MACE-MPA-0 (machine-learned potential) predicts that In3NP2 (space group P3m1, no. 156) has a V/N of 22.8 Å^3/atom.